DFT results

Within r2SCAN+rVV10, the (331) face of rock-salt cadmium(II) telluride is found to have a surface energy γ of 0.4 J/m².
Ge5Se4S (No. 62) was studied in HSE06+D3, where its calculated Eg (direct) equals 1.47 eV and its mass per unit volume equals 5.14 g cm⁻³.
The (001) surface of Be4BP (Pnma) was studied in r2SCAN meta-GGA, where its vacuum work function equals 3.7 eV.
Co2HfGe (Pnma) was studied in r2SCAN meta-GGA, where its maximum atomic magnetic moment μ_max equals 1.15 μ_B, its saturation magnetisation μ_0M_s equals 0.00 T, its abs((N_↑ − N_↓)/(N_↑ + N_↓)) at EF equals 0.00 % and its min(E_non-FM) − EFM equals -42 meV per magnetic atom.
Within r2SCAN meta-GGA, the (110) surface of YReN3 (Pnma) is found to have a surface energy γ of 1.3 J/m².
WO3(N2O4) (No. 4) was studied in r2SCAN+rVV10, where its mass per unit volume equals 4.14 g cm⁻³ and its E_coh equals 4.85 eV atom⁻¹.
Within r2SCAN meta-GGA, In2Sn3Si2 (P-1) is found to have a mass per unit volume of 5.50 g cm⁻³, an energy relative to the most stable decomposition products of 79 meV per atom, an E_coh of 3.34 eV atom⁻¹ and a N(EF) of 0.09 per eV per atom.
Ti7Mn8Sn5 (No. 63) was studied in r2SCAN meta-GGA, where its formation enthalpy equals -0.2 eV atom⁻¹.
SrPtSe2 (No. 11) was studied in r2SCAN meta-GGA, where its calculated Eg (direct) equals 1.03 eV.
Within r2SCAN+U, Mn4B6O12Te (I-43m) is found to have a V/N of 11 A^3/atom.
Within r2SCAN+U, YMo3(BO3)4 (R32) is found to have a shear modulus of 48 GPa and a tensile modulus of 132 GPa.
Within r2SCAN meta-GGA, NbWCo2 (P-1) is found to have a mass per unit volume of 11.62 g cm⁻³, an energy relative to the most stable decomposition products of 43 meV per atom, an E_coh of 5.99 eV atom⁻¹ and a N(EF) of 0.48 per eV per atom.
Hg3Ge4 (No. 164) was studied in r2SCAN+rVV10, where its formation enthalpy equals 0.1 eV atom⁻¹.
The (110) face of Tl2SeS (No. 127) was studied in r2SCAN+rVV10 (remark: may be polar), where its surface energy γ equals 0.6 J/m².
Cu7Se4 (P-3m1) (no spin) was studied in r2SCAN+rVV10, where its formation enthalpy equals -0.1 eV atom⁻¹.
Within r2SCAN meta-GGA, Y2ZnRuO6 (No. 19) is found to have a formation enthalpy of -2.6 eV atom⁻¹.
Within r2SCAN meta-GGA, Co3Pd (No. 194) is found to have a shear modulus of 79 GPa and a tensile modulus of 210 GPa.
RbMgP (No. 129) was studied in r2SCAN meta-GGA, where its V/N equals 27 A^3/atom.
HfB4O8 (Pnma) was studied in HSE06 hybrid DFT, where its calculated energy band gap equals 5.8 eV.
Within r2SCAN+U, iron(III) titanate (No. 12) is found to have a stabilisation energy of spiral magnetic order with respect to the lowest-energy collinear order of 8.7 meV per magnetic atom, a turn angle per unit length of the magnetic spiral of 425 ° per nm, a spin-spiral wavelength λ of 8 Å and a canting angle from collinear alignment of the spin spiral's closest spins that rotate relative to each other of 51 °.
Ag2InAlO4 (No. 12) was studied in r2SCAN meta-GGA, where its calculated Eg (direct) equals 1.69 eV.
CaCrMoO4 (No. 59) was studied in r2SCAN+U, where its formation enthalpy equals -2.5 eV atom⁻¹.
Within r2SCAN meta-GGA, ScGa3O6 (Pna21) is found to have a V/N of 11 A^3/atom.
Zn2AsI (No. 122) was studied in HSE06 hybrid DFT, where its V/N equals 28 A^3/atom.